* Y3MgCuAu2In2 (Amm2): r2SCAN bulk modulus 84 GPa
* NbBrCl3 (C2/m): r²SCAN+rVV10 bulk modulus 18 GPa
* Hf4GaC2S (P-6m2): r2SCAN bulk modulus 163 GPa
* NdAuSn (P6_3mc): r2SCAN bulk modulus 82 GPa